DFT results

[optB86b-vdW on r2SCAN geometries] ruthenium monosilicide (RuSi) [Pm-3m, no. 221], tin diffusion via vacancies, starting from an Sn_Ru–V_Ru pair, whose minimum-energy arrangement puts Sn on the Si sublattice (remark: not checked against measurements; may not be converged with the cell's size; the host rearranges differently round the pair and the lone vacancy): solute–vacancy binding enthalpy at 0 K (positive when the pair is bound) = 0.55 eV
[HSE06-D3(BJ)//r2SCAN+rVV10] surface site with coordination number 5 on α-AlF3(01-12), ligand transfer F* + Zn(CH3)2 → CH3* + ZnF(CH3), which hands CH3 to a top Al atom (originally bonded to 5 F), 1.92 nm^2 surface supercell (remark: not checked against measurements): reactant adsorption energy before reaction (negative means binding) = -1.06 eV, ΔE (separated reactants → separated products) = 1.69 eV, reaction energy before product desorption, relative to the separated reactants = -0.25 eV, product desorption energy = 1.94 eV
[DD-PBE0 on r2SCAN geometries] extra Cd atom in porous organosilicate glass (SiCOH) with two methyl groups to three Si, EF − E_VBM = Eg/2 (remark: not checked against measurements; the glass is a bond-switching model; no lower charge was tried): thermodynamically stable charge state = 0.00 e
[RPBE on r2SCAN+rVV10 geometries] wurtzite-phase Al0.67Sc0.33N (0001) layer between two grounded Ti-terminated TiN (111) contacts, 8 cation planes thick, ordered alloy with zigzag chains of the rarer cation, rock-salt TiN strained to fit the film, abrupt single-domain model, with Ta in place of the metal of the electrode's first plane at its top interface (remark: not checked against measurements; the electrode is strained by up to 5.6%; an electrode reconstructed; such voltages were far off in lab checks, mostly with the wrong sign): top-minus-bottom electron barrier asymmetry at D = 0, expressed as a voltage = -0.05 V
[r2SCAN meta-GGA] single interstitial Rh atom in a-SiBCN:H with 8% H, charge q = +1, average of all cells (remark: the glass is a bond-switching model; a saddle is unconfirmed): Bader charge of Rh at the migration saddle point = 0.05 e, total magnetisation at the diffusion saddle point = 0.7 μB, first-neighbor distance of Rh at the saddle point for migration = 2.16 angstrom, strain energy of the glass at the transition state of migration = 2.25 eV
[harmonic transition-state theory on optB88-vdW//rev-vdW-DF2] CH3C(CH2)NH2* → CH2C(CH2)NH2* + H* on Al/Cu-terminated η2-CuAl(001) (axes b < c < a) (remark: the same calculation in rev-vdW-DF2 missed its lab check on barriers): log10 kf(200 °C) in s⁻¹ = 0.1, log10 kf(300 °C) in s⁻¹ = 2.5, log10 kf(400 °C) in s⁻¹ = 4.1, log10 kb (s⁻¹ per site, unit coverages) at 300 °C = 3.0, log10 γ at 300 °C, γ = reaction probability per gas-surface collision = 0.0
[HISS] rhombohedral perovskite lanthanum aluminate, substitutional vanadium on the aluminum site, overall spin moment 0 μB when the defect charge is +2, 1 μB when it is +1 (remark: the carrier changes its orbital on the way; such barriers missed their lab check, and real ones can be far lower): classical barrier to hole trapping by the defect in charge state +1, from configuration-coordinate curves = 0.08 eV, Marcus barrier for hole capture in charge state +1 = 0.07 eV
[HSE06 hybrid DFT] silicon vacancy (V_Si) in the vicinity of the Si(001)-HfO2 interface, 8.5 Å into the Si from interface 2, the lower (001) face of Si against HfO2, at a site bonded to 4 Si (remark: one site in one model): integrated spin density in charge state 0 = 0.00 μB, smallest Si-Si interatomic distance across the vacant site (charge state 0) = 2.87 angstrom